DFT results

r2SCAN+U predicts that monoclinic LiCoF$_4$ [P2$_1$/c, #14] has a splitting between the lowest CB and the next like-spin CB of 0.00 eV, a hole effective mass m$_p$* of 30 mₑ, a m*$_{DOS}$,h of 32 mₑ, a hole effective density of states (Nv) at 300 K of 4.5e+21 per cm³ and a VB1–VB2 splitting in the spin channel of the VBM of 0.00 eV.